Simulation summary

VSiO3 in C2/c / r2SCAN+U / density ρ 4.01 g/cm^3 / E_hull (compound itself excluded from the hull) 19 meV/atom
Zn2CoV2O8 in Cmce / r2SCAN+U / density ρ 4.84 g/cm^3 / E_hull (compound itself excluded from the hull) -1 meV/atom